Computed values

| compound | space group | system | functional | density of states within about 0.4 eV of the Fermi level [states/eV per atom] |
|---|---|---|---|---|
| Mo1 O12 Re3 | P4/mmm | neutral oxygen vacancy (site 5 of 5), cell size N_atoms = 32 | PBEsol | 0.259 |